First-principles data

MFM capacitor at 0 V (ferroelectric: Pca21 Hf0.5Zr0.5O2 (111), both electrodes: Ir (111)), 6 cation planes thick, ordered alloy, fcc Ir strained to fit the film, abrupt single-domain model, polarization counted from cubic fluorite, with 1 O removed for each outermost cation at its top interface, polarized toward the top interface | RPBE on r2SCAN+rVV10 geometries (remark: not checked against measurements; includes any change in the interface's reconstruction) | uncorrected energy cost of removing oxygen from the stoichiometric interface, with O2 at 0 K as reference: 2.96 eV per O removed